LDA gives the (001) face of Al2CuTi3 [P2/m] (slab thickness = 20.4 Å) a net magnetic moment of 0.00 μB/atom.
PBEsol predicts that VTaN [P4/nmm] has a density of states within about 0.2 eV of the Fermi level of 0.414 states/eV per atom.
PBEsol+D3 gives a sheet of brucite MgH2O2 [P-3m1] (1 layer) an ionization energy of 4.50 eV.
PBE predicts that NiPtCo [P2/m] has a volume of 12.7 Å³/atom.